Calculated properties

Task: estimate the r²SCAN result for the (110) surface plane of Ta2O5 (tantalum(V) oxide) in Pmmn, no. 59.
Answer: surface energy per unit area 0.77 J m-2

Task: estimate the r²SCAN result for the (11-22) surface plane of Ti6O in P-31c, no. 163.
Answer: surface energy per unit area 2.07 J m-2